When Rb₄SiS₄ (P4₂/nmc) is calculated with HSE06 hybrid DFT, the calculated energy band gap is 3.85 eV.
When Pt₇Ge(SO₄)₈ (P-1) is calculated with HSEsol, the calculated energy band gap is 3.16 eV.
When Cd₃BeSe₄ (P-43m) is calculated with HSE06 hybrid DFT, the calculated energy band gap is 2.12 eV.
We ran DD-r2SCANH with spin-orbit coupling on CaY₂BeO₅ (P2₁/c) and found that its calculated energy band gap is 6.10 eV.
When CaGeN₂ (I-42d) is calculated with G0W0 with spin-orbit coupling, the calculated energy band gap is 4.33 eV.
When SrHg16Cd15O32 (C2/m) is calculated with r2SCANh, the calculated energy band gap is 1.86 eV.
We ran HSE06 hybrid DFT on phenacite-type LiZnAsO₄ and found that its calculated energy band gap is 5.22 eV.
We ran HSE06 hybrid DFT on Sr7Pa4ZrF44 (P1) and found that its calculated energy band gap is 3.77 eV.
When Ir2AsO6 (C2/m) is calculated with HSE06 hybrid DFT, the calculated energy band gap is 0.00 eV.
We ran HSE06 hybrid DFT on Mn₁₆PdCr₇O₃₂ (P1) and found that its calculated energy band gap is 2.23 eV.
When Ba₂₃Sr₈LaO₃₂ (P4/mmm) is calculated with r2SCAN0, the calculated energy band gap is 0.00 eV.
When CsSbTeO6 (P312) is calculated with HSE06 hybrid DFT, the calculated energy band gap is 4.58 eV.
We ran r2SCAN meta-GGA on Ba₃Lu₂O₆ (I4/mmm) and found that its calculated energy band gap is 2.76 eV.
We ran r2SCAN meta-GGA on SrO₃ (Aea2) and found that its calculated energy band gap is 2.88 eV.
We ran DD-r2SCANH with spin-orbit coupling on ZrNbO4F (Cc) and found that its calculated energy band gap is 5.40 eV.
When NbMoO₄ (Cmmm) is calculated with r2SCAN+U+rVV10, the calculated energy band gap is 0.80 eV.
When GaAlS3 (Cc) (start: r²SCAN) is calculated with GW (G0W0 from r2SCAN), the calculated energy band gap is 3.94 eV.
When Mg7Hg8SnSi16As32 (I-4) is calculated with HSEsol, the calculated energy band gap is 0.09 eV.
When Ag₂PS₃ (P2₁/c) is calculated with HSE06 hybrid DFT, the calculated energy band gap is 2.87 eV.
We ran HSE06 hybrid DFT on kappa-Na₂Si₂O₅ and found that its calculated energy band gap is 6.37 eV.
When HgGa₂O₄ (Fd-3m) is calculated with HSE06 hybrid DFT, the calculated energy band gap is 2.18 eV.
We ran r2SCAN meta-GGA on Ca₈Y₇Bi₈AlSe₃₂ (Cm) and found that its calculated energy band gap is 1.35 eV.
As measured, Mn4Si7 (P-4c2) has a band gap of 0.6 eV (from intrinsic conduction above 500 C, compositions MnSi1.73 to MnSi1.75). When higher manganese silicide Mn₄Si₇ (NSP calculation) is calculated with r2SCAN meta-GGA, the calculated energy band gap is 1.00 eV.
We ran r2SCAN meta-GGA on Sr₂HfS₄ (Pbam) and found that its calculated energy band gap is 1.87 eV.